DFT results

With rev-vdW-DF2, we obtain for the elementary step BH2OC(CH3)(CHC(CH3)(O))(ads) → acac(ads) + BH2(ads) on the Mo(111) surface (acac: acetylacetonate) (remark: this method missed its lab check; a lower, chelated state may have been missed) an activation barrier relative to the adsorbed reactant of 0.25 eV.